Computed values

## LiNi9O10 (P-1), transition: Curie
r2SCAN disordered spins results
mean-field Curie temperature from disordered spins: 496 K

## Co2Nd5O12 (C2/m), transition: Curie
r2SCAN disordered spins results
mean-field Curie temperature from disordered spins: 148 K